Formula, Space group, Case, Functional, Remark, Result
Fe11Si5, No. 221, "Sb_Si defect (site 2 of 3), 1/10 substitution", DFT (PBEsol), -, unit-cell edge length a 5.551 Å; mean dopant–neighbour distance over the 8 closest atoms 2.501 Å; relative variation of the volume per atom 2.688 %
In2Au, No. 225, -, HSE06 hybrid DFT, doubtful, density of states N(E) averaged over approximately EF ± 0.4 eV 0.248 states/eV per atom
Ga4BP5(11-20) surface, No. 160, film 3.7 angstroms in thickness, DFT-LDA, doubtful: it includes the strain energy of another functional's geometry, surface energy γ 0.73 J/m2
AgPt2, No. 164, -, r2SCAN+SOC, -, calculated bandgap energy 0.00 eV
B2 TlLi(110) surface, -, film 12.1 angstroms in thickness, HISS, doubtful, density of states N(E) averaged over approximately EF ± 0.2 eV 0.311 states/eV per atom
Ga2ZnSr2(010) surface, No. 12, film 9.4 angstroms in thickness, HSE12, doubtful: it includes the strain energy of another functional's geometry, surface energy γ 0.74 J/m2
Sr2CuO3, Immm, "B substituting for Cu, 1 in 5", HSE06 hybrid DFT, "doubtful: the average over energy may be far from the value at the Fermi level itself, and can even change the other way", density of states N(E) averaged over approximately EF ± 0.4 eV 0.094 states/eV per atom
Ag8Si3GeS12, No. 1, -, DFT (PBEsol), -, hole effective mass (harmonic mean over directions) 1.690 mₑ
Gd2Pd2In, P4/mbm, "(100) surface, 3.8 Å film", PBEsol+SOC, -, magnetization M 2.78 μB/atom
Pd5ZrSc4(110) surface, No. 123, film 9.1 angstroms in thickness, DFT (PBEsol), -, work function φ 3.67 eV
Ir8Mn, No. 139, "neutral V_Ir defect (next to 11 Ir and 1 Mn), Mn-rich limit, 27-atom supercell", SevenNet-0 (machine-learned potential), -, formation energy E_f 1.39 eV
rhombohedral Sb2Te3, No. 166, "Si_Te defect (3-fold site), Si doping level: 16.7%", r2SCAN+rVV10, -, unit-cell edge length a 4.155 Å; c 30.70 Å; mean dopant–neighbour distance over the 3 closest atoms 2.668 Å; relative variation of the volume per atom -7.138 %
YMnCrSi2, I-4m2, "neutral Cr vacancy, 25-atom cell, from the pure elements", DFT (PBEsol), -, formation energy E_f 1.06 eV
Ti2MoGe6, C222, "Nb substituting for Ti, 1 in 8", HSE06 hybrid DFT, -, density of states N(E) averaged over approximately EF ± 0.4 eV 0.276 states/eV per atom
FeCr3Nb2, No. 166, "Ta_Nb defect, 1/8 substitution", DFT (PBEsol), -, ΔE_sub -0.22 eV
NbV3Au2, Amm2, -, PET-OMat-S (machine-learned potential), -, "arithmetic mean of the Voigt and Reuss shear moduli 44.16 GPa; Hill-averaged Young's modulus 121.9 GPa; frequency of the highest optical mode at Γ in the computed cell 278.1 cm^-1; Nb2Au–V2Au mixing energy (Fmmm endmembers as reference) 12.60 meV per atom; Voigt-Reuss-Hill Poisson ratio ν_VRH 0.380; speed of sound (longitudinal, polycrystalline) 4.497 km s⁻¹"
InAlO3, R3c, "(11-20) surface, 7.7 Å film", HISS, -, valence band maximum below the vacuum level 8.10 eV
LaK2RbBr6, No. 146, "neutral V_La defect, 40-atom cell, chemical potentials of the pure elements", HSE06 hybrid DFT, doubtful: it includes the strain energy of another functional's geometry, formation energy E_f 11.83 eV
Bi2Sc4O(100) surface, No. 139, film 10.7 angstroms in thickness, DFT (PBEsol), -, mean nearest-neighbor separation 2.474 Å; height difference between the highest and lowest nuclei in the film 8.714 Å; shortest nearest-neighbor distance 2.100 Å
HfTlS2Cl(001) surface, No. 11, film 8.4 angstroms in thickness, r2SCAN meta-GGA, -, valence band maximum below the vacuum level 6.44 eV
Cd4SeS3, Amm2, -, DFT (PBEsol), -, calculated bandgap energy 0.76 eV
chalcopyrite CuInSe2, I-42d, "Fe substituting for Cu, 25% Fe", TASK, -, M_tot per cell 3.042 μB; largest local magnetic moment (spin contribution) 3.051 μB
IrFe7, No. 139, -, optB86b-vdW, -, density of states N(E) averaged over approximately EF ± 0.4 eV 0.942 states/eV per atom; spin polarization around the Fermi energy 15.11 %; largest local magnetic moment (spin contribution) 2.395 μB
Ga2ZnPdSc4, -, "(11-20) film, roughly 9 Å in thickness, a {110} face of the cubic parent, outermost gallium substituted with indium", HSE06 hybrid DFT, -, work function φ 3.81 eV